- trigonal Ge2Sc2Se5 in No. 164, nanosheet, 1 layer: DFT (LDA) (remark: doubtful: it includes the strain energy of another functional's geometry) E_f -1.06 eV atom⁻¹
- (010) orthorhombic ordered PtGe0.5Si0.5 surface in No. 26, 18.3 Å film: AM05 mean density of states in a window of roughly ±0.2 eV centred on EF 0.390 states/eV per atom
- cubic Si7C in No. 215: MEAM (force field) bulk modulus K 109 GPa
- YAl3P2N2 in Cm: DFT-PBEsol hole effective mass mh* harmonically averaged over directions 0.502 m₀, ΔE_mix vs. Cm YAl3N4 and Cm YAl3P4 35.24 meV atom⁻¹
- HfZrV2S3Se5, nanosheet: DFT (r2SCAN) work function 5.64 eV
- monoclinic Ta2SnSe6 (tantalum tin selenide) in No. 12, nanosheet, 1 layer: PBE+D3(BJ) E_f -0.48 eV atom⁻¹
- (0001) hexagonal Mn-Ga compound Mn3Ga surface in No. 194, 8.1 Å film: PET-OMat-S (machine-learned potential) surface formation energy 1.66 J/m2
- hexagonal MoN (molybdenum nitride) in No. 194, W-on-Mo substitution (WMo) (site 2 of 2), 1 in 16: DFT (LDA) mean density of states in a window of roughly ±0.4 eV centred on EF 0.416 states/eV per atom
- tetragonal Fe2TeO6 in No. 136: DFT (r2SCAN) (remark: not the ground state) net magnetization 0.99 μB/atom
- tetragonal In4SbAs2P in No. 111: DFT (LDA) (remark: doubtful) θD from the mean sound velocity 225.2 K
- (001) cubic CoSbS surface in No. 198, 11.5 Å film: DFT (LDA) (remark: doubtful: the gap is so narrow that the bands may be crossed or inverted) computed band gap Eg 0.10 eV [experimental value: CoSbS (Pbca): band gap 0.69 eV (undoped, from high-temperature resistivity, Arrhenius fit of resistivity)]
- (110) B2 TiOs surface in No. 221, 13.0 Å film: DFT-PBEsol average distance from each atom to its closest neighbor 2.603 Å, z_max − z_min of the slab's atomic positions 10.87 Å, closest atom–atom distance 2.521 Å